Computed values

MoO2Br2 adsorbed on a full inhibitor layer of butanethiol (bound by BuSH → C4H9S* + ½ H2; 6.1 per nm²) on bare W(110) (1.48 nm² cell) was studied in r²SCAN+rVV10 (remark: not checked against measurements; the adsorbed precursor is ionized, so this holds only at about one per cell), where its molecular adsorption energy (negative if bound) equals -0.79 eV.
The reaction RuCp2 → Ru(C5H5)* + C5H5* (RuCp2 = bis(cyclopentadienyl)ruthenium) on Si0.5Ge0.5(100)-(2×1), with one H on each dimer atom (1.22 nm² cell, gas at 10 Pa) was studied in transition-state theory on r²SCAN+rVV10 (remark: this method missed its lab check on sticking probabilities; a lower path may exist; one random arrangement of the alloy; other bonds change too; the saddle covers only part of the step; with estimated vibrations), where its log10 of the prefactor of the reaction from the adsorbed state in s⁻¹ (250 °C) equals 12.8 and its log10 of the rate constant of the reaction from the adsorbed state in s⁻¹ (250 °C) equals -16.3.
The reaction Ru(tmm)(CO)3 → Ru(tmm)(CO)3* (between the inhibitors; Ru(tmm)(CO)3 = tricarbonyl(trimethylenemethane)ruthenium) at a full inhibitor layer of (dimethylamino)dimethyl(octyl)silane (bound by SiMe2(nOct)(NMe2) → SiC12H28N* + ½ H2; 1.9 per nm²), less one molecule per cell, on clean (0001) surface of ruthenium (supercell area of 1.57 nm²) was studied in optB88-vdW//r²SCAN+rVV10 (remark: not checked against measurements; the reference layer relaxed to a lower form; the top may be a constrained point on the way into the layer), where its transition-state energy (relative to the separated reactants) equals -0.02 eV and its activation barrier (from the adsorbed state) equals 0.56 eV.
The reaction MoCl5 → MoCl4* + Cl* on amine-functionalized monoclinic HfO₂(001) bearing 3.8 bridging NH₂ and 3.8 bridging OH groups per square nanometer (supercell area of 1.06 nm²) was studied in HSE06-D3(BJ)//r²SCAN+rVV10 (remark: r2SCAN+rVV10 missed its lab check on barriers; a higher saddle may lie on the way; an unconfirmed saddle; the saddle may be that of another motion; the slab has a lower form), where its transition-state energy (relative to the separated reactants) equals -2.16 eV.
Within transition-state theory on ωB97M-V//r²SCAN+rVV10, the reaction Ru(dmbd)(CO)3 → Ru(dmbd)(CO)2* + CO (Ru(dmbd)(CO)3 = tricarbonyl(2,3-dimethylbutadiene)ruthenium) on amorphous Si3N4 with 4.3 F and 4.3 NH per nm² (1.16 nm² cell, gas at 10 Pa) (remark: r2SCAN+rVV10 missed its lab check on sticking probabilities; a higher saddle may lie on the way; an unconfirmed saddle; an upper limit; its edge-sharing tetrahedra may be unusually reactive; one patch of a glass that a learned potential made; the slab has a lower form) is found to have a Arrhenius activation energy of the reaction from the adsorbed state (250 °C) of 1.54 eV, a log10 of the rate constant of the reaction from the adsorbed state in s⁻¹ (250 °C) of -1.4 and a log10 of the reaction probability per collision (250 °C) of -11.9.
The reaction [C8H18O3P]* + Mo(CO)6 → [C8H18O3P]Mo(CO)5* + CO at a full inhibitor layer of octylphosphonic acid (bound by OctPO3H2 + OH* → PC8H18O3* + H2O; 4.1 per nm²), less one molecule per cell, on OH-terminated amorphous SiO₂ (4.1 OH nm⁻²) (A = 1.45 nm², P = 10 Pa) was studied in transition-state theory on optB88-vdW//r²SCAN+rVV10 (remark: not checked against measurements; an unconfirmed saddle; one patch of a glass that a learned potential made; the reference layer relaxed to a lower form; the slab has a lower form; with estimated vibrations), where its Arrhenius activation energy of the reaction from the adsorbed state (250 °C) equals 1.99 eV, its log10 of the rate constant of the reaction from the adsorbed state in s⁻¹ (250 °C) equals -7.1, its log10 of the reverse rate constant in s⁻¹ (250 °C) equals 9.6 and its log10 of the reaction probability per collision (250 °C) equals -17.8.
Within optB88-vdW//r²SCAN+rVV10, bis(ethylcyclopentadienyl)ruthenium adsorbed on a full inhibitor layer of butyl(dimethylamino)dimethylsilane (bound by SiMe2(nBu)(NMe2) → SiC8H20N* + ½ H2; 1.3 per nm²) on clean (111) surface of copper (supercell area of 1.48 nm²) (remark: not checked against measurements) is found to have a molecular adsorption energy (negative if bound) of -1.10 eV.
Within transition-state theory on r²SCAN+rVV10, tricarbonyl(trimethylenemethane)ruthenium adsorbed on a full inhibitor layer of ethanol (bound by EtOH + OH* → C2H5O* + H2O; 3.4 per nm²), less one molecule per cell, on amorphous MoO₃ with an OH density of 4.1 nm⁻², as a model of native Mo oxide (A = 1.46 nm², P = 10 Pa) (remark: not checked against measurements; one patch of a glass that a learned potential made; with estimated vibrations) is found to have a log10 of the equilibrium fractional coverage by the intact molecule, ignoring reactions (250 °C) of -8.2.